Computed values

| crystal | system | functional | remark | result |
|---|---|---|---|---|
| bare NiAl(110) | ordered monolayer of the carboxylic acid C3H6O2 (R-COOH → RCOO* + ½ H2, R = ethyl), 3.46 molecules per nm², 2 per cell | r2SCAN+rVV10 on rev-vdW-DF2 geometries | this kind of calculation missed its lab check; such changes were mostly too negative | work function change upon coating -1.85 eV |
| a-SiO$_{2}$ terminated by OH at an areal density of 4.1 nm⁻² | gain peak (mostly the O-H stretch of hydrogen-bonded OH bonded to Si) in the infrared difference spectrum (after less before, reacting groups only, field normal to the surface, 20 cm-1 line width) of the step (O)2Hf(NEtMe)2* + H2O → (O)2Hf(NEtMe)(OH)* + HNEtMe (earlier: Hf(NEtMe)4 binds at O-H and loses NEtMe as HNEtMe, then the grafted group loses NEtMe as HNEtMe to another O-H), 1.5 nm² cell | r2SCAN+rVV10 | not checked against measurements; one small patch, and a learned potential made the glass; the product may have lower forms | IR intensity gained per cell (single-line equivalent at equal height) 11 km/mol |